Computed values

With rSCAN, we obtain for intermetallic Nb2CrRu (space group #225) (remark: doubtful) a mean Fermi velocity of 3.839 10⁵ m/s.

Calculations on TiSiC2 (space group #25) (at the lattice parameters of PbSiC2) with r2SCAN+rVV10 (remark: doubtful) yield a mean Fermi velocity of 3.109 10⁵ m/s.